First-principles data

Calculations on a Si dangling bond (backed by three Si) (charge -1; 0.3 Å into the Si from the Si/SiO2 interface at the channel's lower face; nearest its centre are Si at 0.0 Å, Si at 2.4 Å and Si at 2.4 Å) in a stack of Al2O3/SiO2 on Si(001) with PBEsol on HSE06 geometries (remark: atoms' shifts narrowly missed their lab check; one small model of the interface) yield an average initial-state Si 2p BE shift due to the defect for 2 atoms 3.8 Å from its center of -0.36 eV, an initial-state O 1s XPS shift produced by the defect at a single atomic site 3.8 Å from its center of -0.24 eV, an average initial-state Si 2p BE shift due to the defect for 2 atoms 3.9 Å from its center of -0.34 eV, an initial-state Si 2p XPS shift produced by the defect at a single atomic site 4.0 Å from its center of -0.33 eV, an initial-state O 1s XPS shift produced by the defect at a single atomic site 4.0 Å from its center of -0.31 eV and an initial-state O 1s XPS shift produced by the defect at a single atomic site 4.1 Å from its center of -0.31 eV. Calculations on the gas-phase reaction AlEt3(py) → AlEt3 + pyridine (py: pyridine) with PBE0-D3(BJ) yield an initial-state Al-N bond length for the ligand that is lost of 2.048 Å, a sum of Wiberg-Mayer bond orders to the leaving ligand of 0.42, a relaxed bond force constant k_relaxed for the bond that dissociates of 110 N/m, a sum of Bader atomic charges over the leaving ligand in the reactant of 0.01 e and an electronic dissociation energy to frozen fragments of 147 kJ mol⁻¹.